DFT results

Compound  Symmetry  System  Theory  WGP ER (λ = 270 nm) [dB]  TM transmittance of the wire-grid polarizer at 270 nm [%]
VSbO₅  P2₁/c  gap: HSE06, wavelength: 270, period: 100, width: 30, height: 150  Meep, on r2SCAN with the gap of HSE06  39.2  47